PBEsol predicts that 6H-silicon carbide (P6_3mc) (biaxially strained by +2% in the (11-20) plane) has a computed lowest direct bandgap of 2.904 eV. Measurements on unstrained SiC (cubic, F-43m) find a smallest direct gap of 6.0 eV (300 K).

PET-OMAD-S+D3(BJ) (machine-learned potential) gives KNa2SbSeS3 (Cm) an average volume per atom of 23.4 A^3/atom.

LDA predicts that AuNiIn (F-43m) (remark: without LO-TO splitting) has a highest phonon wavenumber at q = 0 (without LO–TO splitting) of 188 cm-1.

LDA gives Ca4Mg2SSe5 (C2/m) a directional harmonic mean hole mass ⟨1/mh*⟩⁻¹ of 0.402 m0 and a Mg6SSe5–Ca6SSe5 mixing energy (C2/m endmembers as reference) of 26.27 meV atom⁻¹.

HISS gives LaPd2In (R-3m) an elastic Debye temperature θD of 228.4 K.

PBEsol predicts that NbPt3 (P4/mmm) has a bulk modulus B of 265 GPa.

PBEsol gives HfAuCu (P4/nmm) an E_form of -0.35 eV per atom.

PBEsol+U predicts that nickel metaphosphate (C2/m) has a magnetic moment per atom of 0.22 μB per atom.

PET-MAD-S 1.6 (machine-learned potential) predicts that RbRaF6 (Pm-3) (-2% [001] uniaxial strain) has a min. optical phonon freq. at Γ (imag. as negative) of 98.29 cm-1.

PBEsol gives MgZnSn2P3Sb (P1) an E_form of -0.17 eV per atom.

r2SCAN gives BaSi4O9 (P-6c2) an E_form of -3.10 eV per atom.

PET-MAD-S 1.6 (machine-learned potential) gives Pd5GaSe (P4/mmm) a bulk modulus B of 129 GPa.